First-principles data

H/Si(100)-(2×1) with one H at each end of every dimer, reaction Si-H* + SiH3(NSi2H6) → Si-SiH3* + disilazane (ligand exchange on a hydrogen-ended surface), 1.18 nm² cell by r2SCAN+rVV10 (remark: its k-points omit Γ, so the gap may be too wide) => E_HOMO − E_vac of the slab before the reaction step -5.25 eV, E_LUMO of the slab vs. vacuum (before the step) -3.56 eV, post-reaction HOMO level of the slab relative to E_vac (any gaseous by-product removed) -5.27 eV
a-SiO2 with Si-CH3 species at an areal density of 4.1 nm⁻², etch step (*O)2Si(CH3)2 + HF(g) + NH3(g) → (*O)SiF(CH3)2 + *OH + NH3(g) (HF breaking the Si-O back bond, with NH3 as the proton's relay), at the Si that starts bonded to O at 1.64, O at 1.65, C at 1.84 and C at 1.85 Å, whose 1.64 Å bond breaks, 1.45 nm² cell by r2SCAN+rVV10 (remark: one patch of a glass that a learned potential made; one site of one small amorphous model) => E_HOMO − E_vac of the slab before reaction -7.25 eV, energy of the lowest unoccupied state of the initial slab, referenced to vacuum -1.11 eV